First-principles data

## amorphous In-Ga-Zn oxide (In:Ga:Zn = 1:3:6), O atom (bonded to 4 Zn at 1.93 to 2.00 Å), defect-free, quenched sample 6
LAK on r²SCAN geometries results
remark: such values missed their lab check; a learned potential made the glass
quadrupole coupling C_Q of ¹⁷O: -2.67 MHz

## the reaction iPr-dad* → CH3CH(CH3)NCHCHNC(CH3)CH3* + H* on Ni(111), iPr-dad: 1,4-diisopropyl-1,4-diazabutadiene
harmonic transition-state theory on r²SCAN+rVV10//rev-vdW-DF2 results
remark: the same calculation in rev-vdW-DF2 missed its lab check on barriers
log10 of the forward rate constant in s⁻¹ (200 °C): 5.9
log10 of the forward rate constant in s⁻¹ (300 °C): 7.1
log10 of the forward rate constant in s⁻¹ (400 °C): 8.0
log10 of the backward rate constant in s⁻¹ (300 °C, per site at unit coverages): 4.6
log10 of the reaction probability per collision from the gas (300 °C): 0.0

## the reaction SiHBr2* → SiBr2* + H* on Mo/Si-terminated tetragonal MoSi2(110)
optB88-vdW//rev-vdW-DF2 results
remark: not checked against measurements
reaction energy (each species adsorbed separately): -0.02 eV

## the aqueous cleavage of the In-P bond of In(OH)2(H2O)-PH2 (a cluster model of InP) by OH⁻, 3 further explicit waters, etchant at 1 mol/L, hydrolysis
PBE0-D3(BJ)/SMD//B3LYP-D4 results
remark: this method missed its lab check; the change with temperature is unreliable; the metal has fewer neighbors than in many solids, so may react far more easily than its film; the metal may hold too few waters; ωB97M-V's barriers on metals are below measured ones
log10 of the Eyring rate per bond in s⁻¹ (80 °C, 1 mol/L of etchant): -3.6

## amorphous GaZnO_x (Ga/Zn = 5/1), Ga atom (bonded to 4 O at 1.82 to 1.89 Å), no defects, quench #6
LAK on r²SCAN geometries results
remark: such values missed their lab check; a learned potential made the glass; the sign means little, as η is near 1
quadrupole coupling C_Q of ⁷¹Ga: -14.1 MHz

## glassy Hf2Si2O5N2, one H2 molecule, at one cell's bottleneck, in a ring of 3 Hf, 2 Si, 2 N and 3 O atoms, centred 1.61 Å from the nearest atom of the undisturbed glass, closest contact H to O 1.75 Å, at the transition state
r²SCAN+rVV10 results
remark: a learned potential made the glass
harmonic wavenumber of the guest with the glass held still (highest mode): 4080 cm-1
harmonic wavenumber of the guest with the glass held still (2nd highest mode): 910 cm-1
harmonic wavenumber of the guest with the glass held still (3rd highest mode): 840 cm-1
harmonic wavenumber of the guest with the glass held still (4th highest mode): 540 cm-1
harmonic wavenumber of the guest with the glass held still (5th highest mode): 460 cm-1

## α-quartz GeO2 (P3121), Hf on Ge's site next to P on Ge's site, charge 0, spin 1/2, about C1 symmetry, nucleus: Hf with 5 O at 1.92 to 2.23 Å, part of the defect, 4.63 Å from the atom with the most spin
PBEsol on HSE06 geometries results
remark: this charge is never the stable one
net spin on the atom (in its Voronoi cell): 0.006 electrons

## SiH4(a) → SiH3(a) + H(a) on the Mo(321) surface with a preadsorbed iodine density of 6.3 atoms/nm², 1.11 nm² of surface per periodic cell
rev-vdW-DF2 results
remark: this method missed its lab check on clean surfaces' barriers; an adsorbed state may be short-lived; it may split as it lands
activation barrier from the adsorbed reactant: 0.01 eV

## iron-doped wurtzite GaN (16.7% of cation sites), zero stress, one Ga40Fe8N48 special quasirandom structure (SQS)
r²SCAN+rVV10 results
remark: an electronic state is unsure
mean Born effective charge of Ga (perpendicular to c): 2.70 e
mean Born effective charge of Ga (along c): 2.83 e
mean Born effective charge of Fe (perpendicular to c): 2.36 e
mean Born effective charge of Fe (along c): 2.62 e
mean Born effective charge of N (perpendicular to c): -2.64 e
mean Born effective charge of N (along c): -2.79 e

## first transition state in the aqueous cleavage of the Y-O bond of Y(OH)2(H2O)-OSi(OH)3 (a cluster model of a silicate of Y) by H3PO4, 3 further explicit waters, etchant at 1 mol/L, a path on which the metal first binds the new group; at this point: Y-O forms
ωB97M-V/SMD//B3LYP-D4 results
Y-O Wiberg bond order (bond to the leaving group): 0.53
Y-O Wiberg bond order (forming bond): 0.12

## the reaction Ti(N(CH3)2)4(g) + 1/2 Si2H6(g) → TiSi(s) + 4 CH3NCH2(g) + 7/2 H2(g)
ωB97M(2) with measured sublimation enthalpies and rev-vdW-DF2's formation energy of the solid results
remark: the same calculation in ωB97M-V missed its lab check
reaction enthalpy at 298 K: 3.94 eV

## defect complex of N_O and H near the interface of amorphous Al2O3 on amorphous In3GaZn2O8, depth in a-In3GaZn2O8 = 0.1 Å, relative to interface 1
TASK results
remark: one site in one model; the glass itself may hold the carrier; the passivant doesn't stay bonded at the defect; includes a wider rearrangement of the stack; its depth differs with its charge; the same calculation in HSE06 missed its lab check
transition level above valence band of amorphous In3GaZn2O8 (+5/0): 0.86 eV

## cleavage of the Ge–O bond of the germanium silicate cluster model GeF3-OSi(OH)3 by OH⁻ in water, microsolvated by 3 extra waters, 1 mol/L etchant, associative route, not the most favorable path found
PBE0-D3(BJ)/SMD//B3LYP-D4 results
remark: this method missed its lab check; rough, as a constrained structure stands in for a saddle
Gibbs energy barrier at 25 °C (largest rise from the reactants or any minimum reached first): 40.6 kJ/mol

## H/Si0.5Ge0.5(100)-(2×1) at a coverage of one H on each dimer atom, etch step (*Si)Si(OH)3 + H2O(g) → *SiH + Si(OH)4(g) (H2O breaking the last Si-Si back bond; once the site has reacted with 2 H2O), initial-state bond distances at the Si site: 1.63, 1.64 and 1.64 Å to O, 2.35 Å to another Si, with the 2.35 Å bond breaking, surface cell of 1.22 nm²
r²SCAN+rVV10 results
remark: may include the relief of strain in an etched pit; one random arrangement of the alloy
change in the cell's outward dipole (after the step, with any gaseous product gone, from the surface before the step): 0.06 e Å

## atomic Si adsorbed on Ni-terminated δ-Ni2Si(100) (axes b < a < c) precovered with 13.4 Si per nm², 1.05 nm² of surface per periodic cell
optB88-vdW//rev-vdW-DF2 results
remark: the same calculation in rev-vdW-DF2 missed its lab check on clean surfaces
formation energy (against SiH4(g) and H2(g)): -0.11 eV

## amorphous Ga-Zn oxide (Ga:Zn = 1:1), Ga atom (bonded to 4 O; 3.84 Å from the defect) at an O vacancy (charge +2; the missing O was bonded to 1 Ga and 3 Zn; nearest metals Ga at 2.1 Å, Zn at 2.2 Å, Zn at 2.3 Å, Zn at 2.4 Å and Zn at 3.7 Å)
r²SCAN results
remark: not checked against measurements; a learned potential made the glass; without the cell's charged background, about 0.2 eV higher per unit of positive charge; with the core hole its sign may differ
initial-state Ga 1s binding-energy shift (relative to its element's mean in the defect-free film): 0.22 eV
initial-state Ga 1s binding-energy shift (relative to the same atom without the defect): 0.50 eV

## TiO2(001) (anatase, hydroxylated, terminal OH at 4.7 nm⁻²), S atom (bonded to H and C, and to Ti of the surface) of intact adsorbed MeSH, adsorbate coverage of 0.78 per nm²
PBEsol ΔSCF on r²SCAN+rVV10 geometries results
remark: not checked against measurements; the real surface's full reconstruction is left out
core-level S 2p3/2 binding-energy shift (relative to S bonded to H and C in gaseous MeSH): -0.31 eV

## amorphous multicomponent oxide with In, Ga and Zn cations in a mole ratio of 5:1:6, O atom (bonded to 3 In and 1 Zn; 3.80 Å from the defect) at interstitial H (charge +1; as a hydroxyl; nearest metals In at 2.4 Å, Zn at 2.5 Å, In at 2.6 Å, In at 2.7 Å and In at 3.0 Å)
r²SCAN results
remark: not checked against measurements; a learned potential made the glass; without the cell's charged background, about 0.2 eV higher per unit of positive charge; with the core hole its sign may differ
initial-state O 1s binding-energy shift (relative to its element's mean in the defect-free film): -0.25 eV
initial-state O 1s binding-energy shift (relative to the same atom without the defect): 0.00 eV

## a-Al2O3 between two TaN(001) contacts, O atom (bonded to 3 Al at 1.74 to 1.90 Å; 3.6 Å into the amorphous Al2O3 from the electrode's outer plane) in a stack
PBEsol ΔSCF on r²SCAN geometries results
remark: atoms' shifts narrowly missed their lab check; one small model of the interface; the stack has a lower, rebuilt form; the oxide's binding energies are probably too high
core-level O 1s binding energy (from the Fermi level, calibrated to one measured line): 532.31 eV

## vacancy on the C site near the SiO2-on-4H-SiC(11-20) interface, at a depth of 2.3 Å in the 4H-SiC from interface 1, site bound to 4 Si
HSE results
remark: one site in one model
net spin moment (charge state +2): 0.00 μB
shortest distance across the vacancy, Si-Si (charge state +2): 2.90 Å

## (100) silicon with a 2×1 dimer reconstruction and every dimer atom singly Br-terminated, etch step (*Si)2(*SiBr)SiBr + H2O(g) + H2O(g) → (*Si)2(*SiBr)Si(OH) + HBr(g) + H2O(g) (H2O replacing Br, with a second H2O as the proton's relay), computational cell spanning 1.18 nm² in the surface plane
r²SCAN+rVV10 results
length of the new Si-O bond in the product: 1.64 Å

## wurtzite Zn0.67Mg0.33O in which Na replaces 8.33% of the cations and 4.17% of the O sites are left vacant for charge compensation, zero stress, one Zn28Mg16Na4O46 special quasirandom structure (SQS)
HSE results
remark: not checked against measurements
electromechanical coupling kt²: 13.2 %

## the reaction CH3CH2OH* → CH3CH2O* + H* on Rh(111) precovered with 3.0 PF3 per nm², 1.01 nm² cell
RPBE//rev-vdW-DF2 results
remark: any barrier to entering the layer is left out
energy of the transition state relative to the gas-phase reactant: 1.07 eV

## gas-phase electron-impact dissociative ionization e + MoO2Cl2(AsH3) → MoO2Cl2⁺ + AsH3 + 2e
CCSD(T)//ωB97X-D3(BJ) results
remark: not checked against measurements; some of this molecule's thresholds have a large triples correction
thermochemical threshold energy at 0 K: 11.88 eV

## P-doped ZnTe (F-43m, 5.6×10²⁰ cm⁻³, 3.12% of Te sites substituted), periodic doping, neutral charge state, lattice vectors held at pristine r2SCAN+rVV10 values, SOC off
LAK on r²SCAN geometries results
remark: not checked against measurements
shift of the valence band edge on doping (aligned at the host's cores): 0.044 eV
spectral weight kept by the valence band edge: 98 %
share of the valence band edge on P: 2.8 %
shift of the conduction band edge on doping (aligned at the host's cores): 0.008 eV
spectral weight kept by the conduction band edge: 98 %
share of the conduction band edge on P: 1.9 %

## orthorhombic (Pca2_1) HfO2(111) ferroelectric capacitor with Ru(0001) electrodes at zero bias, 8 cation planes thick, hcp Ru strained to fit the film, abrupt single-domain model, polarization counted from cubic fluorite, planes counted from the interface that the polarization points away from
r²SCAN+rVV10 results
remark: not checked against measurements
density of states at the Fermi level in cation plane 7: 0.0062 per eV per cation
density of states at the Fermi level in cation plane 8: 0.13 per eV per cation

## amorphous SnO2, reaction Sn-O + HBr → Sn-Br + H-O of one molecule with one Sn-O bond, at one 2.05 Å bond picked as typical, with the attacked Sn bonded to 6 O, and the leaving O to 3 Sn at angles of 102° and 130° to the bond
PBE0-D3(BJ) on r²SCAN+rVV10 geometries results
remark: barely checked against measurements; a learned potential made the glass; other bonds change too; probably about 0.2 eV too low, to judge by coupled cluster on molecules; the search is unsure in glasses with a metal
activation barrier (from the molecule's lowest state beside the bond): 0.04 eV

## gas-phase ion-pair formation e⁻ + Se(NH2)(NEt2) → Se(NEt2)⁺ + NH2⁻ + e⁻
CCSD(T)//ωB97X-D3(BJ) results
remark: not checked against measurements
thermochemical threshold energy at 0 K: 8.87 eV

## clean NiSi(010) surface (indexed in Pnma with b as the shortest axis), surface Si atom (bonded to H, 4 Ni and Si; 0.1 Å above the adsorbate-free surface's top heavy atom) beside intact adsorbed AlHMe2, adsorbate coverage of 0.89 per nm²
r²SCAN+rVV10 results
remark: the thin slab distorts; the surface is metastable, as it has a lower form; partly dissociated, with a bond stretched by over 18%; at best metastable, as a reacted form is lower
bond length Si-H: 1.55 Å
shortest bond length Si-Ni: 2.26 Å
longest bond length Si-Ni: 2.43 Å
bond length Si-Si: 2.46 Å

## Cl-segregated Cu(111)/Mo(110) coincidence interface, solute on the most open Cu site, 1.11 nm² per solute atom, 10:8 surface-cell match, 5.3° rotation, Mo strain 0.3% and -1.7%
r²SCAN results
remark: not checked against measurements; an idealized interface, with no sites tried inside the Mo
segregation energy from a substitutional site in bulk Cu (negative if bound): -0.38 eV

## aniline adsorbed on hydroxylated α-Al2O3(0001), with 5.1 terminal OH and 5.1 bridging OH per nm², coverage 0.73 per nm², intact
r²SCAN+rVV10 results
remark: at best metastable, as a reacted form is lower in r2SCAN+rVV10; a bond of the surface opens
net Bader charge on the adsorbate: 0.05 e
vacuum level shift on adsorption: -1.28 eV

## cyclo[CCHCH(O)CHCH]* → cyclo[CCCHCH(O)CH]* + H* on Ir(100)
r²SCAN+rVV10//rev-vdW-DF2 results
remark: not checked against measurements
reaction energy (each species adsorbed separately): -0.14 eV